First-principles data

YFe$_2$SiC (Cmcm) by DFT (r2SCAN) -> maximum local magnetic moment 1.85 μ_B, saturation magnetization 0.00 T, spin polarization ratio at the Fermi energy (absolute value) 0.00 %, energetic preference for ferromagnetism over the lowest-lying alternative ordering -119 meV per magnetic atom
KFe$_5$Ti$_5$F$_{36}$ (P2/m) by r2SCAN+U (remark: the magnetic order is undecided) -> maximum local magnetic moment 4.05 μ_B, saturation magnetization 0.08 T, energetic preference for ferromagnetism over the lowest-lying alternative ordering -41 meV per magnetic atom
Cu$_3$FeRh$_4$O$_9$ (P1) by r2SCAN+U (remark: the magnetic order is undecided) -> maximum local magnetic moment 3.74 μ_B, saturation magnetization 0.29 T, energetic preference for ferromagnetism over the lowest-lying alternative ordering 0.0 meV per magnetic atom
KSr$_5$Ti$_4$V$_2$N$_{12}$ (P4mm) by DFT (r2SCAN) -> maximum local magnetic moment 0.42 μ_B, saturation magnetization 0.00 T, spin polarization ratio at the Fermi energy (absolute value) 0.00 %, energetic preference for ferromagnetism over the lowest-lying alternative ordering -44 meV per magnetic atom
Ti$_3$RuO$_8$ (Immm) by DFT (r2SCAN) -> maximum local magnetic moment 1.08 μ_B, saturation magnetization 0.00 T, spin polarization ratio at the Fermi energy (absolute value) 0.00 %, energetic preference for ferromagnetism over the lowest-lying alternative ordering -34 meV per magnetic atom
Ca$_2$CoO$_4$ (Fddd) by DFT (r2SCAN) -> maximum local magnetic moment 2.96 μ_B, saturation magnetization 0.00 T, energetic preference for ferromagnetism over the lowest-lying alternative ordering -36 meV per magnetic atom
Al$_2$Ti$_3$O$_5$ (Pmma) by r2SCAN+U -> maximum local magnetic moment 0.82 μ_B, saturation magnetization 0.00 T
KSbO3-type La$_3$Ir$_3$O$_{11}$ by DFT (r2SCAN) (remark: the magnetic order is undecided) -> maximum local magnetic moment 0.44 μ_B, saturation magnetization 0.03 T, spin polarization ratio at the Fermi energy (absolute value) 41 %, energetic preference for ferromagnetism over the lowest-lying alternative ordering -12 meV per magnetic atom